Simulation summary

At the AM05 level, cubic AgZr₃ in Pm3̄m (-1.5% biaxial (001) strain at constant perpendicular cell length) shows an average DOS within approximately ±0.2 eV of the Fermi level of 1.259 states/eV per atom, an average Fermi velocity of 2.942 10⁵ m/s, a strain energy per atom of 6.284 meV atom⁻¹ and a direction-averaged in-plane stress σ_ip (positive for tension) of -3.699 GPa.
According to PBEsol, monoclinic HfN₄TiZr₂ in C2/m (+2% [001] uniaxial strain, lateral dimensions fixed) has an average DOS within approximately ±0.2 eV of the Fermi level of 0.370 states/eV per atom, a strain energy per atom of 6.060 meV atom⁻¹ and a tension-positive uniaxial stress of 8.749 GPa.
At the PBEsol level, hexagonal N₃Ta₂Ti in P6̄ (in the unit cell of Ta₂VN₃) shows an average DOS within approximately ±0.2 eV of the Fermi level of 0.239 states/eV per atom.
At the PBE level, Ni7Ru in Im-3m shows an average DOS within approximately ±0.2 eV of the Fermi level of 1.660 states/eV per atom, a spin polarization P close to the Fermi level of -28.13 % and a largest on-site spin moment of 0.856 μ_B.
According to PBEsol, ZrSi2-type Ge₂Hf (+1.5% shear deformation between [010] and [001]) has an average DOS within approximately ±0.2 eV of the Fermi level of 0.259 states/eV per atom, a strain energy per atom of 0.866 meV atom⁻¹ and a shearing stress of 1.085 GPa.
At the LAK level, orthorhombic GeNi₂Si in Pmc2₁ shows an average DOS within approximately ±0.2 eV of the Fermi level of 0.285 states/eV per atom.
According to PBEsol, RuO2 in I41/amd has an average DOS within approximately ±0.2 eV of the Fermi level of 0.663 states/eV per atom and a relative energy E_rel (reference: Pa3̄ structure) of 164.6 meV atom⁻¹.
At the r²SCAN level, orthorhombic VW₂ in Fmmm shows an average DOS within approximately ±0.2 eV of the Fermi level of 0.537 states/eV per atom and an average Fermi velocity of 6.292 10⁵ m/s.
According to LDA, rhombohedral C₂SnTi in R3̄m has an average DOS within approximately ±0.2 eV of the Fermi level of 0.199 states/eV per atom and an average Fermi velocity of 5.622 10⁵ m/s.
According to PBE, orthorhombic C₂MoW in Pmm2 has an average DOS within approximately ±0.2 eV of the Fermi level of 0.184 states/eV per atom and an average Fermi velocity of 5.042 10⁵ m/s.
At the PW91 level, cubic HfNb in Pm3̄m shows an average DOS within approximately ±0.2 eV of the Fermi level of 1.972 states/eV per atom and an average Fermi velocity of 4.160 10⁵ m/s.
At the vdW-DF-cx level, In in I41/amd shows an average DOS within approximately ±0.2 eV of the Fermi level of 0.546 states/eV per atom and an average Fermi velocity of 12.87 10⁵ m/s.